transition-state theory on rev-vdW-DF2//r²SCAN+rVV10 run on clean W(110), reaction MoOF4 → MoF4* + O* at a full inhibitor layer of acetic acid (bound by AcOH → C2H3O2* + ½ H2; 7.4 per nm²), 1.48 nm² cell, gas at 10 Pa (remark: not checked against measurements; each molecule is taken to wait as the bound ion; from a constrained structure, not a true saddle; the adsorbed precursor is ionized, so this holds only at about one per cell; the inhibitors move aside, over an unknown barrier; the product can fall back, so it assumes a further step that takes 1 s; with estimated vibrations) finished: log10 of the net turnover frequency in s⁻¹ at 250 °C, neglecting competing reactions = -17.8, log10 of the net turnover frequency in s⁻¹ at 400 °C, neglecting competing reactions = -14.2, log10 of the net turnover frequency in s⁻¹ at 550 °C, neglecting competing reactions = -11.9
r²SCAN with semicore states run on amorphous In-Ga-Zn oxide (In:Ga:Zn = 1:3:6), In atom (bonded to 5 O at 2.08 to 2.63 Å), defect-free, quenched sample 2 (remark: such values missed their lab check, which had only other elements; a learned potential made the glass) finished: ¹¹⁵In quadrupolar coupling constant C_Q = 278 MHz
RPBE//rev-vdW-DF2 run on the reaction AlH2Br* → AlHBr* + H* on Al-terminated Al3Ti(110) finished: reaction barrier measured from the adsorbed reactant = 0.40 eV, transition-state energy relative to the gas-phase reactant = -1.06 eV
r²SCAN+rVV10 run on hydroxylated rutile SnO2(110), with 4.7 terminal OH and 4.7 bridging OH per nm² (remark: a thin slab's edges, which may be those of its other face) finished: valence band edge position vs. vacuum = -7.49 eV, CBM energy relative to vacuum = -5.20 eV
PBEsol ΔSCF on HSE06 geometries run on SiO2 on Si0.5Ge0.5(001) biaxially strained to the Si lattice constant, Si atom (bonded to 1 H at 1.48 Å, 2 Si at 2.37 to 2.40 Å and 1 Ge at 2.39 Å; 0.8 Å into the Si0.5Ge0.5 from the interface) in a stack (remark: atoms' shifts narrowly missed their lab check; one small model of the interface; the alloy is an ordered stand-in; the frozen core made Si's shifts 12% too large in test molecules) finished: ΔEB(Si 2p) referenced to the average line position inside the Si0.5Ge0.5 = 0.05 eV, Si 2p XPS shift (initial-state part, referenced to the average peak position inside the Si0.5Ge0.5) = -0.14 eV, Si 2p final-state shift vs. the mean BE inside the Si0.5Ge0.5 layer = 0.19 eV
r²SCAN+rVV10 run on Se vacancy with added 2 F near the interface of amorphous HfO2 on monolayer WSe2, 1.6 Å into the monolayer WSe2 from interface 1 (remark: one site in one model; the same calculation in HSE06 missed its lab check) finished: Fermi level at the 0/-1 charge-state crossover, relative to the monolayer WSe2 VBM = 0.91 eV, Fermi level at the -1/-2 charge-state crossover, relative to the monolayer WSe2 VBM = 1.39 eV
PBEsol run on W72Si18N10 in the amorphous state, melt-quenched (remark: a learned potential made the glass) finished: d_min(N–N) = 2.50 angstrom, shortest N–Si distance = 1.77 angstrom, shortest N–W distance = 1.94 angstrom, d_min(Si–Si) = 2.29 angstrom, shortest Si–W distance = 2.36 angstrom, d_min(W–W) = 2.50 angstrom
r²SCAN+rVV10 run on (0001)-oriented wurtzite ZnO between shorted (111)-oriented aluminum electrodes, 8 cation planes thick, fcc Al strained to fit the film, single domain, at the interface that the polarization points toward (remark: not checked against measurements; an electrode reconstructed; an interface reacted; the film reconstructed here) finished: areal density of O(film)–Al(electrode) contacts = 33.3 per nm², min. contact length (film O to electrode Al) = 1.78 angstrom, avg. contact length, film O to electrode Al = 1.81 angstrom, areal density of Zn(film)–Al(electrode) contacts = 14.8 per nm², min. contact length (film Zn to electrode Al) = 2.59 angstrom, avg. contact length, film Zn to electrode Al = 2.63 angstrom